When an In atom (with a share of the trapped electrons; neighbours O at 2.07, 2.15, 2.19 and 2.30 Å; nearest metal In at 2.96 Å; 1.95 Å from the defect) at an O vacancy (charge 0; the missing O was bonded to 3 In; nearest metals In at 1.9 Å, In at 2.0 Å, In at 3.0 Å, Zn at 3.3 Å and In at 3.6 Å) in InGaZnO4 in a low-density amorphous state at 4.75 g/cm³ is calculated with r2SCAN ΔSCF (remark: not checked against measurements; a learned potential made the glass), the In 3d core-level binding energy shift relative to the In average in the defect-free film is -0.66 eV.